1. TaSi3C4 (P-43m): MACE-MPA-0 (machine-learned potential) shear modulus (Hill average) 80.61 GPa, Young's modulus (Hill average) 205.5 GPa, highest zone-centre vibration of the computed cell 665.4 cm⁻¹, energy of mixing from SiC and TaC in the F-43m structure 256.6 meV/atom, Poisson's ratio (Hill average) 0.275, longitudinal speed of sound in a polycrystal 6.757 km/s
2. Mo3RuSi4 (No. 187): PET-OMat-S (machine-learned potential) shear modulus (Hill average) 95.71 GPa, Young's modulus (Hill average) 248.4 GPa, elastic constant C11 270.1 GPa, elastic constant C12 127.6 GPa, elastic constant C13 188.9 GPa, elastic constant C33 353.5 GPa
3. TaNbWP3 (No. 38): SevenNet-0 (machine-learned potential) shear modulus (Hill average) 67.46 GPa, Young's modulus (Hill average) 181.8 GPa, highest zone-centre vibration of the computed cell 367.1 cm⁻¹, Poisson's ratio (Hill average) 0.347, longitudinal speed of sound in a polycrystal 5.404 km/s, transverse speed of sound in a polycrystal 2.614 km/s
4. W2Mo5 (R-3m): PET-MAD-S 1.6 (machine-learned potential) shear modulus (Hill average) 100.9 GPa, Young's modulus (Hill average) 258.1 GPa, elastic constant C11 328.1 GPa, elastic constant C12 125.6 GPa, elastic constant C13 129.4 GPa, elastic constant C33 332.0 GPa
5. NiRh2Te4 (No. 8): MACE-MPA-0 (machine-learned potential) shear modulus (Hill average) 30.49 GPa, Young's modulus (Hill average) 81.29 GPa, highest zone-centre vibration of the computed cell 176.8 cm⁻¹, energy of mixing from Rh3Te4 and Ni3Te4 in the C2/m structure -1.086 meV/atom
6. Hf2N2S (No. 194): PET-OMAD-S (machine-learned potential) shear modulus (Hill average) 75.96 GPa, Young's modulus (Hill average) 199.1 GPa, elastic constant C11 295.1 GPa, elastic constant C12 164.8 GPa, elastic constant C13 99.55 GPa, elastic constant C33 270.2 GPa
7. Li6VBr8 (Fm-3m): PET-OMat-S (machine-learned potential) shear modulus (Hill average) 13.47 GPa, Young's modulus (Hill average) 33.74 GPa, elastic constant C11 37.16 GPa, elastic constant C12 15.49 GPa, elastic constant C44 15.58 GPa, highest zone-centre vibration of the computed cell 342.7 cm⁻¹
8. Zn3CdSe2S2 (No. 6): Stillinger-Weber (force field) shear modulus (Hill average) 33.02 GPa, Young's modulus (Hill average) 85.80 GPa, highest zone-centre vibration of the computed cell 442.9 cm⁻¹, energy of mixing from Zn2SeS and Cd2SeS in the Pmn21 structure 12.47 meV/atom
9. W3MoSe4Te4 (Pm): PET-OMat-S+D3(BJ) (machine-learned potential) shear modulus (Hill average) 29.96 GPa, Young's modulus (Hill average) 74.87 GPa, Poisson's ratio (Hill average) 0.250
10. MgSc3Ag4 (No. 229): DFT-PBE shear modulus (Hill average) 28.11 GPa, Young's modulus (Hill average) 75.00 GPa, highest zone-centre vibration of the computed cell 212.4 cm⁻¹, energy of mixing from ScAg and MgAg in the Pm-3m structure 22.48 meV/atom, Poisson's ratio (Hill average) 0.334, longitudinal speed of sound in a polycrystal 4.287 km/s
11. ordered BaSe1.5S0.5 (No. 7): MACE-MPA-0+D3(BJ) (machine-learned potential) shear modulus (Hill average) 9.79 GPa, Young's modulus (Hill average) 26.95 GPa, highest zone-centre vibration of the computed cell 293.8 cm⁻¹, energy of mixing from BaSe2 and BaS2 in the C2/c structure 19.62 meV/atom, Poisson's ratio (Hill average) 0.376, longitudinal speed of sound in a polycrystal 3.238 km/s
12. rocksalt calcium telluride: DFT-PBEsol shear modulus (Hill average) 25.38 GPa, Young's modulus (Hill average) 63.01 GPa, elastic constant C11 94.15 GPa, elastic constant C12 13.86 GPa, elastic constant C44 18.51 GPa, Poisson's ratio (Hill average) 0.241
13. Li2CdSnGe2 (No. 160): PET-OMAD-S (machine-learned potential) shear modulus (Hill average) 21.17 GPa, Young's modulus (Hill average) 54.82 GPa, elastic constant C11 76.95 GPa, elastic constant C12 33.76 GPa, elastic constant C13 26.81 GPa, elastic constant C33 72.58 GPa
14. Sn5PbCd2Se2Te6 (No. 69): MACE-MPA-0 (machine-learned potential) shear modulus (Hill average) 18.50 GPa, Young's modulus (Hill average) 48.16 GPa, highest zone-centre vibration of the computed cell 112.0 cm⁻¹, energy of mixing from Pb3CdSeTe3 and Sn3CdSeTe3 in the Pmmm structure -0.614 meV/atom
15. SnSi5C6 (No. 156): GFN1-xTB (tight binding) shear modulus (Hill average) 123.8 GPa, Young's modulus (Hill average) 308.1 GPa, elastic constant C11 396.1 GPa, elastic constant C12 127.3 GPa
16. MgZnF4 (I41md): SevenNet-l3i5+D3(BJ) (machine-learned potential) shear modulus (Hill average) 40.93 GPa, Young's modulus (Hill average) 108.0 GPa, highest zone-centre vibration of the computed cell 504.3 cm⁻¹, energy of mixing from MgF2 and ZnF2 in the P42/mnm structure 3.029 meV/atom, Poisson's ratio (Hill average) 0.319, longitudinal speed of sound in a polycrystal 6.222 km/s
17. Li2GeSe2S (Cc): PET-MAD-S 1.6 (machine-learned potential) shear modulus (Hill average) 14.54 GPa, Young's modulus (Hill average) 37.94 GPa, highest zone-centre vibration of the computed cell 383.1 cm⁻¹, energy of mixing from Li2GeS3 and Li2GeSe3 in the Cc structure 19.16 meV/atom
18. Ti2SnN3Br (No. 123): PET-OMat-S (machine-learned potential) shear modulus (Hill average) 73.98 GPa, Young's modulus (Hill average) 190.0 GPa, elastic constant C11 329.0 GPa, elastic constant C12 78.45 GPa, elastic constant C13 63.79 GPa, elastic constant C33 261.6 GPa
19. ordered In0.75Ga0.25Sb (No. 215): MACE-MPA-0 (machine-learned potential) shear modulus (Hill average) 19.07 GPa, Young's modulus (Hill average) 49.83 GPa, highest zone-centre vibration of the computed cell 187.2 cm⁻¹, energy of mixing from InSb and GaSb in the F-43m structure 2.896 meV/atom, Poisson's ratio (Hill average) 0.307, Vickers hardness (empirical estimate) 2.879 GPa
20. Ta2Nb2CN3 (Cmm2): PET-OMAD-S (machine-learned potential) shear modulus (Hill average) 189.0 GPa, Young's modulus (Hill average) 468.0 GPa, highest zone-centre vibration of the computed cell 633.0 cm⁻¹, energy of mixing from TaNbN2 and TaNbC2 in the Pmm2 structure -46.43 meV/atom
21. Sn2GeSi5 (R3m): MACE-MPA-0 (machine-learned potential) shear modulus (Hill average) 31.02 GPa, Young's modulus (Hill average) 81.42 GPa, elastic constant C11 116.3 GPa, elastic constant C12 51.56 GPa, elastic constant C13 46.42 GPa, elastic constant C33 128.9 GPa
22. ordered W0.5Mo0.5N (No. 156): PET-OMat-S (machine-learned potential) shear modulus (Hill average) 205.5 GPa, Young's modulus (Hill average) 519.6 GPa, elastic constant C11 617.2 GPa, elastic constant C12 251.4 GPa, elastic constant C13 209.7 GPa, elastic constant C33 735.7 GPa
23. half-Heusler LiGaSi: DFT-r2SCAN (remark: doubtful: differences from other cells or methods may come from unequal k-meshes, smearings or other settings) shear modulus (Hill average) 52.55 GPa, Young's modulus (Hill average) 124.3 GPa, elastic constant C11 120.9 GPa, elastic constant C12 37.46 GPa, elastic constant C44 61.33 GPa
24. cubic barium metaplumbate: MACE-MPA-0 (machine-learned potential) shear modulus (Hill average) 54.32 GPa, Young's modulus (Hill average) 137.3 GPa, elastic constant C11 188.5 GPa, elastic constant C12 51.26 GPa, elastic constant C44 46.44 GPa